DFT results

| compound | symmetry | system | theory | remark | result |
|---|---|---|---|---|---|
| Al2PAs | R-3m | neutral As-on-Al antisite (next to 6 As), 32-atom cell | LDA | - | electronic DOS in a window of about ±0.4 eV centered on the Fermi energy 0.312 states/eV per atom |
| WCu4 | Pm | neutral Cu vacancy (next to 8 Cu and 2 W), 30-atom cell | BEEF-vdW | - | electronic DOS in a window of about ±0.4 eV centered on the Fermi energy 0.558 states/eV per atom |
| La8Sb2Se5S | Cm | far pair | r2SCAN | - | electronic DOS in a window of about ±0.4 eV centered on the Fermi energy 0.566 states/eV per atom; energy change ΔE on forming the pair from isolated defects 0.032 eV |
| AgCu5P | P4/mmm | neutral Cu vacancy (11-fold site), 28-atom cell | PBEsol | - | electronic DOS in a window of about ±0.4 eV centered on the Fermi energy 0.351 states/eV per atom |
| Zr3NbN4 | R-3m, no. 166 | tantalum atom occupying a niobium lattice site, on 1 of 4 sublattice sites | HSE06 | - | electronic DOS in a window of about ±0.4 eV centered on the Fermi energy 0.298 states/eV per atom |
| Nb6RhAu | Pm-3, no. 200 | neutral vacant gold site, periodic cell with 32 atoms | HISS | - | electronic DOS in a window of about ±0.4 eV centered on the Fermi energy 0.700 states/eV per atom |
| Ti2GaC MAX phase | P63/mmc | Sb substituting for Ga, 1 in 8 | r2SCAN+rVV10 | - | electronic DOS in a window of about ±0.4 eV centered on the Fermi energy 0.333 states/eV per atom |
| Nb14WMn | P4/mmm, no. 123 | neutral vacant niobium site (site 2 of 5), periodic cell with 32 atoms | HSE06 | - | electronic DOS in a window of about ±0.4 eV centered on the Fermi energy 0.916 states/eV per atom |
| Y4ScSe7 | Cm | - | r2SCAN+D3(BJ)-ATM | - | electronic DOS in a window of about ±0.4 eV centered on the Fermi energy 0.220 states/eV per atom |
| YSc4 | C2/m, no. 12 | - | r2SCAN | - | electronic DOS in a window of about ±0.4 eV centered on the Fermi energy 1.765 states/eV per atom |
| UPdSb2 | P4/nmm, no. 129 | neutral vacant palladium site, periodic cell with 32 atoms | PBEsol | - | electronic DOS in a window of about ±0.4 eV centered on the Fermi energy 1.803 states/eV per atom; degree of spin polarisation around E_F 0.71 %; total spin moment per cell 0.139 Bohr magnetons; max. atomic spin moment m_s 1.785 Bohr magnetons |
| HfTiAsP | P63mc | - | r2SCAN | - | electronic DOS in a window of about ±0.4 eV centered on the Fermi energy 0.341 states/eV per atom |
| Nb2WCrC2 | P4mm, no. 99 | - | rVV10 | - | electronic DOS in a window of about ±0.4 eV centered on the Fermi energy 0.526 states/eV per atom |
| TiFeO4 | I-4m2, no. 119 | osmium atom occupying an iron lattice site, on 1 of 5 sublattice sites | LDA | doubtful | electronic DOS in a window of about ±0.4 eV centered on the Fermi energy 0.503 states/eV per atom; degree of spin polarisation around E_F -54.74 %; total spin moment per cell 12.17 Bohr magnetons; max. atomic spin moment m_s 2.819 Bohr magnetons |
| CaPb3Cu4As4F4 | I4mm, no. 107 | - | PBEsol | - | electronic DOS in a window of about ±0.4 eV centered on the Fermi energy 0.348 states/eV per atom; maximum phonon frequency at Γ (simulation cell) 356.0 cm-1; energy relative to the composition-weighted average of CaCuAsF and PbCuAsF in their P4/nmm forms -3.086 meV atom⁻¹ |
| BaGa3Si | I4mm, no. 107 | neutral interstitial barium, periodic cell with 45 atoms | PBEsol | - | electronic DOS in a window of about ±0.4 eV centered on the Fermi energy 0.339 states/eV per atom |